We ran r²SCAN on LaVOSe2 (C2/m) and found that its magnetic moment per atom is 0.0 μ_B/atom.
We ran r²SCAN on K₂Mn₃S₄ (Ibam) and found that its magnetic moment per atom is 0.0 μ_B/atom.
We ran r²SCAN+rVV10 on MnOCl2·2H2O (C2/m) and found that its magnetic moment per atom is 0.0 μ_B/atom.
When Cs₂LiGdI₆ (P6₃mc) is calculated with GGA-PBE, the magnetic moment per atom is 0.7 μ_B/atom.
We ran r²SCAN on RbBaHfTaO₆ (F-43m) and found that its magnetic moment per atom is 0.0 μ_B/atom.
When NaZnBO3 (C2/c) is calculated with HSE, the magnetic moment per atom is 0.0 μ_B/atom.
When Rb₂MnS₂ (Ibam) is calculated with r²SCAN, the magnetic moment per atom is 0.0 μ_B/atom.
When Cr2RuO6 (P42/mnm) is calculated with GGA-PBE, the magnetic moment per atom is 0.2 μ_B/atom.
When Li3SrReN3 (R-3) is calculated with r²SCAN, the magnetic moment per atom is 0.0 μ_B/atom.
We ran r²SCAN+rVV10 on β-tellurium trioxide and found that its magnetic moment per atom is 0.0 μ_B/atom.
We ran r²SCAN on K3NiSbO5 (C2/m) (remark: the magnetic order is undecided) and found that its magnetic moment per atom is 0.2 μ_B/atom.
We ran GGA-PBE on Li₅AlSe₄ (P2₁/m) and found that its magnetic moment per atom is 0.0 μ_B/atom.
When Cs₂TlPb₂ (C2/c) is calculated with GGA-PBE, the magnetic moment per atom is 0.0 μ_B/atom.
When Ta₂Os (I4/mcm) is calculated with r²SCAN, the magnetic moment per atom is 0.0 μ_B/atom.
When TlAgW₂O₈ (P2) is calculated with r²SCAN, the magnetic moment per atom is 0.0 μ_B/atom.
We ran r²SCAN on RbCuFeF₆ (P1) and found that its magnetic moment per atom is 0.0 μ_B/atom.
When alpha-zirconium nitride bromide is calculated with rev-vdW-DF2, the magnetic moment per atom is 0.0 μ_B/atom.
When bismuth selenide (C2/m) is calculated with HSE06+D3, the magnetic moment per atom is 0.0 μ_B/atom.
When NbFeSi (Pnma) is calculated with r²SCAN, the magnetic moment per atom is 0.0 μ_B/atom.
When LuC (Pm-3m) is calculated with r²SCAN, the magnetic moment per atom is 0.0 μ_B/atom.
When Au2HgP2 (Cmcm) is calculated with r²SCAN, the magnetic moment per atom is 0.0 μ_B/atom.
We ran HSEsol on Sn₂SI₂ (C2/m) and found that its magnetic moment per atom is 0.0 μ_B/atom.
We ran r²SCAN on MnIrZn (I4mm) and found that its magnetic moment per atom is 0.0 μ_B/atom.
We ran r²SCAN on CsMnBr₂Cl₂ (R-3) and found that its magnetic moment per atom is 0.7 μ_B/atom.